Q: What does r2SCAN+SOC give for ordered NbPd₂In₀.₅Ga₀.₅ [Pmmm, orthorhombic] (shear strain of +6.75% between the [001] and [100] directions)?
A: The density of states within about 0.2 eV of the Fermi energy is 0.614 states/eV per atom.

Task: estimate the r2SCAN+rVV10 result for LiPtSn [F-43m].
Answer: formation enthalpy -0.59 eV per atom

Task: estimate the GGA-PBEsol result for In₄AlN₂As₃ [Cm, monoclinic].
Answer: density of states within about 0.2 eV of the Fermi energy 0.102 states/eV per atom

Task: estimate the DD-RSH-CAM result for K2NiF4-type calcium orthogermanate (under biaxial strain of +1.5% in the (100) plane).
Answer: lowest photon energy hν with α ≥ 10 μm⁻¹ 7.512 eV, reflectance at 589 nm 7.833 %, optical constant n at 589 nm 1.777, k (589 nm) 0.000, optical constant n at 193 nm 2.014 and k (193 nm) 0.000